Within r²SCAN, a silicon dangling bond with three carbon back bonds near the interface between SiO2 and the polar surfaces of 4H-SiC (0.8 Å into the 4H-SiC from interface 1, the Si face, (0001), of 4H-SiC against SiO2, total charge 0, reaction: Si-Cl + H2O → Si-OH + HCl) (remark: one path at one site in one model; an end point may not be fully relaxed; not checked against measurements) is found to have an energy of the initial state with respect to a lone neutral passivated site and a free H2O molecule of -0.05 eV and an energy of the transition state with respect to a lone neutral passivated site and a free H2O molecule of 1.47 eV.
Within RPBE, a Si dangling orbital (•Si≡Ge2O) in the near-interface region of HfO2/SiO2 on (001)-oriented Si0.75Ge0.25 strained to the Si lattice (0.4 Å into the Si0.75Ge0.25 from interface 4, the lower (001) face of Si0.75Ge0.25 against SiO2, total charge 0, reaction: Si-F + H2O → Si-OH + HF) (remark: one path at one site in one model; not checked against measurements) is found to have an energy of the initial state with respect to a lone neutral passivated site and a free H2O molecule of -0.77 eV, an energy of the transition state with respect to a lone neutral passivated site and a free H2O molecule of 1.63 eV and a FS energy vs. lone neutral passivated center and H2O(g) of 1.20 eV.